DFT results

Q: What does r2SCAN give for trigonal Rh2Mg3Li [P-3m1, trigonal]?
A: The lightness (L*) is 82, the a* is 0.00, the CIE 1976 b* coordinate is 9 and the chroma C* is 9.

Task: estimate the r²SCAN+rVV10 result for triclinic C2H7O8P2Yb [P-1, triclinic].
Answer: electron DOS effective mass 19 mₑ, 300 K effective density of conduction-band states NC 2.1e+21 per cm³, CB1–CB2 separation within the CBM spin channel 0.04 eV, absolute energy difference between the majority- and minority-spin conduction band edges 4.88 eV, hole effective mass 4.7 mₑ and in-plane mh* 5.3 mₑ